Calculated properties

crystal, case, functional, energy of mixing from HfPtS4 and SnPtS4 as such sheets [meV/atom]
Pt₂SnHfS₈, 2D sheet, PBEsol, 21.97